Computed values

Compound	Symmetry	System	Functional	Remark	Electron band mass [m_e]
Bi3SbTe6	-	sheet, +3.2% biaxial strain in its plane	DFT (PBEsol)	-	0.08
M'-yttrium tantalate	P2/c	under 2.5 GPa pressure	DFT (PBE)	doubtful	1.77
CdHgBeTe3	P3m1	-1.5% uniaxial strain along [1-100]	DFT (PBE)	-	0.05
ordered Al2BiAs0.5Sb0.5	P-42m	-	DFT (PBEsol)	-	0.03
pre-perovskite lead titanate	-	(001) biaxial strain, ε = -0.75%	DFT (PBE)	-	1.07
GeHf2N4	P21/m	-	DFT (PBE)	-	0.41
ordered MoS0.5Se1.5	Imm2	-	r2SCAN+D3(BJ)	-	0.65
ScInO3	R32	(0001) biaxial strain, ε = +2%	DFT (PBEsol)	-	0.34